DFT results

α-cristobalite SiO2(101) slab terminated by 4.9 single Si–OH groups per nm² of surface, etch step (*O)SiF3 + PF5(g) → *OPF4 + SiF4(g) (PF5 breaking the last Si-O back bond; once the site has reacted with 2 HF), 1.63 nm² cell / transition-state theory on HSE06-D3(BJ)//r2SCAN+rVV10 (remark: r2SCAN+rVV10 missed its lab check on barriers) / log10 of the rate of passage through the TS in s⁻¹ per free site from the gas-phase reactant at 1 Torr and 25 °C -31.1 / log10 of the rate of passage through the TS in s⁻¹ per free site from the gas-phase reactant at 1 Torr and 250 °C -18.7 / log10 of the rate of passage through the TS in s⁻¹ per free site from the gas-phase reactant at 1 Torr and 600 °C -11.9 / log base 10 of the per-second reaction rate constant of the adsorbed species at 25 °C -24.8 / log base 10 of the per-second reaction rate constant of the adsorbed species at 250 °C -10.5 / log base 10 of the per-second reaction rate constant of the adsorbed species at 600 °C -2.8
(2×1) Si(100) with Cl on every dimer atom, one each, etch step (*Ge)(*Si)SiCl2 + Cl2(g) → (*Si)SiCl3 + *GeCl (Cl2 breaking the Si-Ge back bond; once the site has reacted with 1 Cl2; Ge in place of one of the site's Si neighbours), 1.18 nm² cell / transition-state theory on r2SCAN+rVV10 (remark: this method missed its lab check on barriers; a lower path may exist; includes the strain of a crowded layer) / lg(r/s⁻¹) per free surface site at 25 °C, starting from the gas at a pressure of 1 Torr -4.3 / lg(r/s⁻¹) per free surface site at 250 °C, starting from the gas at a pressure of 1 Torr -1.4 / lg(r/s⁻¹) per free surface site at 600 °C, starting from the gas at a pressure of 1 Torr 0.3 / log10 of the kinetic constant in s⁻¹ for the adsorbed molecule passing over the barrier at 25 °C 3.1 / log10 of the kinetic constant in s⁻¹ for the adsorbed molecule passing over the barrier at 250 °C 6.7
adsorbate-free Si(001)-(2×1), reaction SiH4(g) → SiH3* + H* (dissociative adsorption; SiH3 goes to the Ge atom and H to the Si atom) at the two atoms of one dimer (bare Si and bare Ge), 2.36 nm² cell / transition-state theory on r2SCAN+rVV10 (remark: this method missed its lab check on barriers) / log rate (base 10, s⁻¹ per free site) with the gas at 1 Torr as the initial state, at 400 °C 3.3 / log rate (base 10, s⁻¹ per free site) with the gas at 1 Torr as the initial state, at 600 °C 3.3 / log rate (base 10, s⁻¹ per free site) with the gas at 1 Torr as the initial state, at 800 °C 3.3 / log rate (base 10, s⁻¹ per free site) with the gas at 1 Torr as the initial state, at 1000 °C 3.4 / log10[k(400 °C)/s⁻¹], starting from the adsorbed state 9.8 / log10[k(600 °C)/s⁻¹], starting from the adsorbed state 10.4